Simulation summary

When cubic ReO3 (at p = 6 GPa) is calculated with HSE06, the DOS near E_F (about ±0.2 eV) is 0.176 states/eV per atom and the average band velocity magnitude at E_F is 10.72 10⁵ m/s.
When CuAu2Zn (space group P4/mmm, no. 123) is calculated with r2SCAN, the DOS near E_F (about ±0.2 eV) is 0.294 states/eV per atom, the polarization-averaged intraband plasma energy is 8.530 eV, the ab-plane unscreened plasma frequency is 8.813 eV, the ħω_p,c is 7.935 eV, the mean ρ_0 × λ over crystal directions is 8.358 10⁻¹⁶ Ω m² and the product of resistivity and electron mean free path in the ab plane is 7.861 10⁻¹⁶ Ω m².
We ran HSE06 on ScHf3Zr2 (space group P-62m) and found that its DOS near E_F (about ±0.2 eV) is 0.486 states/eV per atom.
When SrPdTe (space group P-6m2, no. 187) is calculated with vdW-DF3-opt1, the DOS near E_F (about ±0.2 eV) is 0.169 states/eV per atom and the average band velocity magnitude at E_F is 3.605 10⁵ m/s.
We ran vdW-DF-cx on TaNbTiN3 (space group Amm2, no. 38) and found that its DOS near E_F (about ±0.2 eV) is 0.488 states/eV per atom.
When L10 AuCu (under uniaxial strain of +2% in the [110] direction) is calculated with TASK, the DOS near E_F (about ±0.2 eV) is 0.268 states/eV per atom and the average band velocity magnitude at E_F is 11.23 10⁵ m/s.
When FeRuRhGe (space group F-43m) is calculated with HSE12, the DOS near E_F (about ±0.2 eV) is 0.144 states/eV per atom, the spin polarization near the Fermi level is 98.47 %, the polycrystalline shear modulus in the Voigt-Reuss-Hill approximation is 92.10 GPa, the VRH Young's modulus is 245.5 GPa, the c11 is 332.1 GPa and the c12 is 200.4 GPa.
When SrRh2B2N (space group I4/mmm, no. 139) (at p = 5 GPa) is calculated with mBEEF, the DOS near E_F (about ±0.2 eV) is 0.224 states/eV per atom.
When MoNbS2Se2 (space group P-6m2, no. 187) (cell parameters taken from MoVS2Se2) is calculated with r2SCAN+D3(BJ), the DOS near E_F (about ±0.2 eV) is 0.517 states/eV per atom.
We ran r2SCAN+SOC on Ba2AgAuAs2 (space group P-6m2, no. 187) and found that its DOS near E_F (about ±0.2 eV) is 0.021 states/eV per atom.
We ran LDA (VWN) on Li2Ga (space group Cmcm, no. 63) and found that its DOS near E_F (about ±0.2 eV) is 0.237 states/eV per atom.
When rock-salt TiN (space group Fm-3m) (+3.6% shear strain between [001] and [110]) is calculated with rSCAN, the DOS near E_F (about ±0.2 eV) is 0.405 states/eV per atom, the average band velocity magnitude at E_F is 7.248 10⁵ m/s, the polarization-averaged intraband plasma energy is 7.867 eV, the mean ρ_0 × λ over crystal directions is 5.990 10⁻¹⁶ Ω m², the energy relative to the unstrained structure is 6.760 meV per atom and the shear stress σ_s is 6.350 GPa. In the lab, unstrained TiN (Fm-3m) shows a plasma energy of 7 eV.
We ran OFR2 on Ru2Al3 (space group I4/mmm, no. 139) (-4.5% (110) biaxial strain, out-of-plane dimension fixed) and found that its DOS near E_F (about ±0.2 eV) is 0.232 states/eV per atom, its energy relative to the unstrained structure is 94.72 meV per atom and its average in-plane stress (tensile positive) is -27.68 GPa.
We ran HSE06 on rocksalt ScS (space group Fm-3m, no. 225) (under uniaxial strain of +2.4% in the [110] direction) and found that its DOS near E_F (about ±0.2 eV) is 0.416 states/eV per atom, its average band velocity magnitude at E_F is 9.011 10⁵ m/s, its energy relative to the unstrained structure is 3.675 meV per atom and its uniaxial stress (+ tensile, − compressive) is 2.614 GPa.
We ran LDA on kotulskite (PdTe) (space group P63/mmc) (+1.2% biaxial strain in the (10-10) plane) and found that its DOS near E_F (about ±0.2 eV) is 0.501 states/eV per atom, its average band velocity magnitude at E_F is 5.880 10⁵ m/s, its energy relative to the unstrained structure is 2.315 meV per atom and its average in-plane stress (tensile positive) is 1.458 GPa.
We ran PBEsol+SOC on VMoSi2C4 (space group P3m1, no. 156) (at p = 4 GPa) and found that its DOS near E_F (about ±0.2 eV) is 0.459 states/eV per atom.
We ran PBEsol on Lu2RuNi3 (space group R-3m, no. 166) (-3.6% (10-10) biaxial strain, out-of-plane dimension fixed) and found that its DOS near E_F (about ±0.2 eV) is 0.829 states/eV per atom, its energy relative to the unstrained structure is 47.58 meV per atom and its average in-plane stress (tensile positive) is -15.88 GPa.
We ran PBEsol on CoPdAg2In (space group P3m1) (+0.8% biaxial strain in the (0001) plane) and found that its DOS near E_F (about ±0.2 eV) is 1.070 states/eV per atom, its spin polarization near the Fermi level is -64.61 %, its maximum atom-resolved spin moment is 1.839 Bohr magnetons, its energy relative to the unstrained structure is 1.342 meV per atom and its average in-plane stress (tensile positive) is 1.456 GPa.
When Mg2Sc3Ag (space group P4/mmm, no. 123) is calculated with r2SCAN, the DOS near E_F (about ±0.2 eV) is 0.874 states/eV per atom, the polarization-averaged intraband plasma energy is 3.908 eV, the ab-plane unscreened plasma frequency is 4.069 eV, the ħω_p,c is 3.565 eV, the mean ρ_0 × λ over crystal directions is 12.86 10⁻¹⁶ Ω m² and the product of resistivity and electron mean free path in the ab plane is 11.63 10⁻¹⁶ Ω m².
We ran PBEsol on La2CuNiSb2 (space group P-6m2) and found that its DOS near E_F (about ±0.2 eV) is 0.901 states/eV per atom, its polycrystalline shear modulus in the Voigt-Reuss-Hill approximation is 38.04 GPa, its VRH Young's modulus is 99.37 GPa, its c11 is 150.7 GPa, its c12 is 85.87 GPa and its c13 is 55.43 GPa.
We ran HSE06 on TaVGa2 (space group Amm2, no. 38) and found that its DOS near E_F (about ±0.2 eV) is 0.216 states/eV per atom and its average band velocity magnitude at E_F is 4.119 10⁵ m/s.
When LaCu2Ga3 (space group P6/mmm, no. 191) (-0.8% equibiaxial strain in (10-10)) is calculated with PBEsol, the DOS near E_F (about ±0.2 eV) is 0.311 states/eV per atom, the energy relative to the unstrained structure is 1.205 meV per atom and the average in-plane stress (tensile positive) is -1.388 GPa.
We ran r2SCAN+SOC on La2Ni3Ga (space group P-6m2, no. 187) and found that its DOS near E_F (about ±0.2 eV) is 0.838 states/eV per atom.
When YTi2Al4 (space group I4/mmm, no. 139) is calculated with HSE06, the DOS near E_F (about ±0.2 eV) is 0.647 states/eV per atom.
When Cu2GeTe3 (space group Imm2, no. 44) is calculated with PBEsol, the DOS near E_F (about ±0.2 eV) is 0.179 states/eV per atom, the polycrystalline shear modulus in the Voigt-Reuss-Hill approximation is 23.32 GPa, the VRH Young's modulus is 61.71 GPa, the Voigt-Reuss-Hill Poisson ratio ν_VRH is 0.323, the longitudinal wave velocity of the polycrystalline aggregate is 3.809 km s⁻¹ and the transverse elastic wave velocity in the polycrystal is 1.948 km s⁻¹.
We ran r2SCAN+SOC on TaO (space group R-3m) and found that its DOS near E_F (about ±0.2 eV) is 0.403 states/eV per atom and its average band velocity magnitude at E_F is 7.875 10⁵ m/s.
We ran r2SCAN+rVV10 on CoGe (space group P6/mmm) and found that its DOS near E_F (about ±0.2 eV) is 0.368 states/eV per atom.
When Pd2CuGa (space group P4/mmm, no. 123) is calculated with AM05, the DOS near E_F (about ±0.2 eV) is 0.182 states/eV per atom and the average band velocity magnitude at E_F is 6.201 10⁵ m/s.
We ran LDA on TaWVC3 (space group R3) and found that its DOS near E_F (about ±0.2 eV) is 0.750 states/eV per atom.
When BaCdCu (space group P-6m2, no. 187) is calculated with HSE06, the DOS near E_F (about ±0.2 eV) is 0.557 states/eV per atom, the average band velocity magnitude at E_F is 6.236 10⁵ m/s, the polycrystalline shear modulus in the Voigt-Reuss-Hill approximation is 5.84 GPa, the VRH Young's modulus is 16.39 GPa, the c11 is 41.42 GPa and the c12 is 35.95 GPa.
We ran LDA on ScAlGe (space group I4/mmm, no. 139) and found that its DOS near E_F (about ±0.2 eV) is 0.391 states/eV per atom.
When Mg6AuGa (space group I4/mmm, no. 139) is calculated with OFR2, the DOS near E_F (about ±0.2 eV) is 0.339 states/eV per atom.